Calculated properties

According to PET-MAD-S 1.6 (machine-learned potential), the point defect Sn$_\text{Ti}$ (next to 6 N) in Ti$_3$CN$_2$ (space group P$\bar{3}$m1) (1 out of 12) has a substitution energy of 6.11 eV.

According to LDA, the point defect V$_\text{Ga}^{0}$ in In$_2$GaAs$_2$Sb (space group Cm) (30-atom cell, μ$_i$ = μ$_i$(pure element)) (remark: doubtful: it includes the strain energy of another functional's geometry) has a defect formation energy of 3.12 eV.

At the LDA level, the point defect V$_\text{Ge}^{0}$ (site 3 of 4) in ordered GeS$_{0.25}$Te$_{0.75}$ (space group Pm) (32 atoms per supercell) shows a theoretical widest gap near the Fermi level of 0.501 eV and a theoretical gap between filled and empty levels of 0.000 eV.

According to HSE06, the (0 1 0) surface of aluminum monoxycarbide (space group Ima2) (7.8 Å thick) has a theoretical band gap of 1.50 eV.

At the mBJ level, the point defect V$_\text{Bi}^{0}$ in half-Heusler LiMgBi (24 atoms per supercell) (remark: doubtful) shows a net spin moment of the cell of 0.041 μB and a largest spin moment on one atom of 0.001 μB.

According to r²SCAN, a neutral H interstitial in AgO (space group P42/mmc) (32-atom cell) has a density of states within about 0.4 eV of the Fermi level of 0.475 states/eV per atom.

At the PBE level, InFeO3 (space group R32) shows a lattice constant a of 5.341 Å and a lattice constant c of 14.27 Å.

At the LDA level, the point defect V$_\text{Li}^{0}$ (site 1 of 5) in Li$_5$PCl$_2$ (space group P2/m) (32-atom cell, μ$_i$ = μ$_i$(pure element)) (remark: doubtful: it includes the strain energy of another functional's geometry) shows a defect formation energy of 2.17 eV.

According to HSE06@PBE, a two-dimensional crystal of aluminum monoselenide (space group C2/m) (layer count 2) has an ionization potential of 5.39 eV.

At the rev-vdW-DF2 level, Sb substituting for W in WMoSe2Te2 (space group P3m1) (1 in 4) shows a lattice constant a of 3.475 Å, a lattice constant c of 13.54 Å, a mean distance from the doped site to its 6 nearest neighbours of 2.875 Å and a change in volume per atom of 3.371 %.

At the PBEsol level, the (0 1 0) surface of Cs$_2$KRbS$_6$ (space group Cm) (11.4 Å thick) shows a mean distance to the nearest neighbour of 2.542 Å, a distance between the film's outermost nuclei of 10.78 Å and a shortest distance between two atoms of 2.057 Å.

According to r²SCAN, the (1 1 1) surface of rhodium metal (8.9 Å thick) has a surface energy of 2.19 J/m².